Simulation summary

DD-PBE0 on HSE06 geometries run on wurtzite aluminum nitride, hafnium–oxygen defect pair (HfAl–ON), charge -1, spin 1/2, about Cs symmetry, nucleus: Al with 4 N at 1.88 to 1.89 Å, 5.32 Å from the atom with the most spin, mean of 2 alike (remark: the isotropic part lacks core polarization) finished: a_iso(²⁷Al) = 19.4 MHz, axial part b of the aluminum-27 hyperfine interaction (A∥ = A_iso + 2b) = 1.26 MHz